At the DFT (PBEsol) level, the neutral silicon vacancy (VSi) (site 2 of 5) in monoclinic ordered Ge0.375Si0.625 (Cm, no. 8) (32 atoms/cell) shows a mean outward NN displacement Δr around the defect of -0.361 angstrom and a maximum atomic displacement in the host lattice of 0.509 angstrom.

According to PBE+D3(BJ), monoclinic ordered FeS0.5Te0.5 (P21/m, no. 11) (remark: doubtful) has a net magnetic moment μ of 0.3 μB per atom.

As measured, bulk Mn3Ga (tetragonal DO22, I4/mmm) has a band gap of 0 eV (a metal, no gap). At the DFT (LDA) level, a (0001) slab of hexagonal Mn3Ga (P63/mmc, no. 194) (8.1 Å slab) shows a calculated bandgap of 0.0 eV.

According to HSEsol, a sheet of 1T-SnSSe (4L) (remark: doubtful: the run may have ended in a false, metastable or unconverged electronic or spin state) has a calculated minimum direct band gap of 1.634 eV.

According to hybrid DFT (HSE06), a (110) film of InSb (indium monoantimonide) (thickness of about 9 Å, with substitution of the outermost Sb by As) has a calculated minimum direct band gap of 1.102 eV.

According to DFT (PBE), the (111) surface of beta-MgPd3 (Pm-3m) (4.5 Å film) has a density of states N(E) averaged over approximately EF ± 0.2 eV of 0.986 states/eV per atom.

At the DFT (PBE) level, neutral interstitial carbon (C_i) in trigonal TaSi3C4 (P3m1, no. 156) (32 atoms/cell) shows a density of states N(E) averaged over approximately EF ± 0.4 eV of 0.195 states/eV per atom.

At the DFT (PBEsol) level, the (010) surface of PtPdGeSi (P21/m) (3.6 Å film) shows a workfunction of 4.7 eV.

According to DFT (PBEsol), rhombohedral CaInAlO4 (R3m, no. 160) has a calculated minimum direct band gap of 2.456 eV.

According to PBE+D3(BJ), a sheet of 1T-stannic sulfide (4L) has a cleavage energy of 0.3 J m⁻².

According to r2SCAN+rVV10, neutral chromium on the vanadium site (Cr_V) in hexagonal CrVS4 (P-6m2, no. 187) (relative to the pure elements, supercell of 24 atoms) (remark: doubtful: it includes the strain energy of another functional's geometry) has an E_f of 1.1 eV.

At the DFT (PBE) level, the neutral tantalum vacancy (VTa) in tetragonal ZrTaC2 (P4/mmm, no. 123) (relative to the pure elements, supercell of 32 atoms) shows an E_f of 5.6 eV.